Calculated properties

HISS predicts that a (0001)-oriented Ni<sub>3</sub>Ge<sub>2</sub> surface in R-3m (12.2-Å-thick slab) has a WF of 4.80 eV.
r2SCAN predicts that Al<sub>2</sub>Ga<sub>4</sub>P<sub>3</sub>Sb<sub>3</sub> in Pm has a calculated ε(lowest unoccupied) − ε(highest occupied) of 0.072 eV.
optPBE-vdW predicts that substitutional Na on the Al site in AlCuPt<sub>2</sub> in P4/mmm (site fraction 1/8) has an average DOS within approximately ±0.4 eV of the Fermi level of 0.270 states/eV per atom.
BLYP predicts that Al<sub>2</sub>RhRu in P4/mmm has an average DOS within approximately ±0.4 eV of the Fermi level of 0.475 states/eV per atom.
PBEsol predicts that Al<sub>6</sub>CoRuFe<sub>4</sub> in Cmmm has a total magnetic moment per atom of 0.26 μB/atom.
r2SCAN predicts that a two-dimensional structure of Nb<sub>5</sub>Se<sub>2</sub> in I4/mmm (1L) (remark: doubtful: it includes the strain energy of another functional's geometry) has an E<sub>f</sub> of -0.51 eV per atom.
HSE06 predicts that the (0001) surface of MgPd4Sn2 in R-3m (21.7 Å film) has a calculated energy band gap of 0.00 eV.
MACE-MPA-0 (machine-learned potential) gives a (010)-oriented Y<sub>6</sub>Sb<sub>5</sub>Se surface in C2/m (6.4-Å-thick slab) a surface energy per unit area of 1.06 J/m^2.